tetragonal Bi2Re3O12 in P4/mmm by r2SCAN → epitaxial strain on cubic LaAlO3(001) (best symmetry-preserving lattice match) 0.90 %, minimum commensurate cell area A_min for epitaxy on cubic LaAlO3(001) within 2% strain 14 Å², misfit strain for the best simple symmetry-preserving match to cubic LaAlO3(001) 0.90 %, epitaxial strain on cubic LaAlO3(001) (best simple lattice match) 0.9 %